{"compound": "V_O with added H near the a-HfO2/a-In2O3 interface", "system": "2.0 Å into the amorphous HfO2 from interface 1", "method": "HISS", "remark": "one site in one model; shallow levels aren't counted; the passivant doesn't stay bonded at the defect", "only stable charge state within the gap of amorphous In2O3 [e]": 3}